{"formula": "tetragonal TaAs (tantalum arsenide)", "sg": "I41md", "xc": "GGA-PBE", "calculated band gap [eV]": 0.00}
{"formula": "monoclinic lithium silver vanadium oxide (LiAg3VO4)", "sg": "C2/m", "xc": "r2SCAN+rVV10", "calculated band gap [eV]": 1.23}
{"formula": "tetragonal Na2O (sodium oxide)", "sg": "I4/mmm", "xc": "r2SCAN meta-GGA", "calculated band gap [eV]": 2.38}
{"formula": "monoclinic rubidium thallium bromide (RbTl4Br5)", "sg": "C2/m", "xc": "r2SCAN meta-GGA", "calculated band gap [eV]": 2.95}
{"formula": "trigonal Pd3P2S8 (palladium thiophosphate)", "sg": "P-3m1", "lab value": "optical gap 2.2 eV (trigonal, approximate)", "xc": "HSE06 hybrid DFT", "calculated band gap [eV]": 2.65}
{"formula": "monoclinic B2 Li2 O5 Zn1", "sg": "P21", "xc": "HSE06 hybrid DFT", "calculated band gap [eV]": 6.39}
{"formula": "triclinic copper tin bromide (Cu2SnBr6)", "sg": "P-1", "xc": "HSE06 hybrid DFT", "calculated band gap [eV]": 1.17}
{"formula": "tetragonal rubidium manganese chromium selenide (RbMnCrSe2)", "sg": "I-4m2", "xc": "HSE06 hybrid DFT", "calculated band gap [eV]": 1.09}
{"formula": "MgC2", "sg": "C2/c", "xc": "HSE06 hybrid DFT", "calculated band gap [eV]": 4.59}
{"formula": "triclinic Ba3 Ge7 S17", "sg": "P1", "xc": "HSEsol", "calculated band gap [eV]": 2.70}
{"formula": "tetragonal lanthanum magnesium silicide (LaMgSi2)", "sg": "I41/amd", "xc": "r2SCAN meta-GGA", "calculated band gap [eV]": 0.00}
{"formula": "monoclinic calcium iron oxide (CaFe11O16)", "sg": "Pm", "xc": "r2SCAN+U", "calculated band gap [eV]": 0.29}
{"formula": "monoclinic C1 F2 Na4 O3", "sg": "C2", "xc": "r2SCAN meta-GGA", "calculated band gap [eV]": 4.18}
{"formula": "orthorhombic strontium lanthanum indium selenide (Sr2LaInSe4)", "sg": "Cmmm", "xc": "HSE06 hybrid DFT", "calculated band gap [eV]": 1.45}
{"formula": "triclinic As3 S6 Sb1", "sg": "P1", "xc": "HSE06 hybrid DFT", "calculated band gap [eV]": 2.56}
{"formula": "cubic Mn2 N4 P1", "sg": "Fd-3m", "xc": "r2SCAN meta-GGA", "calculated band gap [eV]": 0.00}